formula  symmetry  functional  result
Hf5Sc  P-62m  DFT (r2SCAN)  product of λ and the phonons' mean square energy in r2SCAN 65 meV²; logarithmic mean energy of the phonons that couple 12.6 meV
Cu8Ga  I4/mmm  DFT (r2SCAN)  product of λ and the phonons' mean square energy in r2SCAN 68 meV²; logarithmic mean energy of the phonons that couple 16.2 meV
N2STm3  P-3m1  DFT (r2SCAN)  product of λ and the phonons' mean square energy in r2SCAN 335 meV²; logarithmic mean energy of the phonons that couple 27.0 meV
B6Hf3Nb2  Cmmm  DFT (r2SCAN)  product of λ and the phonons' mean square energy in r2SCAN 665 meV²; logarithmic mean energy of the phonons that couple 35.5 meV
AlCu2  Cmcm  DFT (r2SCAN)  product of λ and the phonons' mean square energy in r2SCAN 173 meV²; logarithmic mean energy of the phonons that couple in r2SCAN 19.5 meV
CNiY  P42/mmc  DFT (r2SCAN)  product of λ and the phonons' mean square energy in r2SCAN 173 meV²; logarithmic mean energy of the phonons that couple in r2SCAN 24.7 meV
alpha-AlC2Ti3  -  DFT (r2SCAN)  product of λ and the phonons' mean square energy in r2SCAN 425 meV²; logarithmic mean energy of the phonons that couple in r2SCAN 37.2 meV
LuPtSn  P-62m  DFT (r2SCAN)  product of λ and the phonons' mean square energy in r2SCAN 30 meV²; logarithmic mean energy of the phonons that couple in r2SCAN 8.5 meV
C2Hf3In MAX phase  -  DFT (r2SCAN)  product of λ and the phonons' mean square energy in r2SCAN 289 meV²; logarithmic mean energy of the phonons that couple in r2SCAN 21.2 meV
Ho3Se6Sr2  C2/m  DFT (r2SCAN)  product of λ and the phonons' mean square energy in r2SCAN 48 meV²; logarithmic mean energy of the phonons that couple in r2SCAN 13.8 meV
BPd3  Pnma  DFT (r2SCAN)  product of λ and the phonons' mean square energy in r2SCAN 200 meV²; logarithmic mean energy of the phonons that couple in r2SCAN 17.4 meV
CuInPt2  P4/mmm  DFT (r2SCAN)  product of λ and the phonons' mean square energy in r2SCAN 28 meV²; logarithmic mean energy of the phonons that couple in r2SCAN 11.0 meV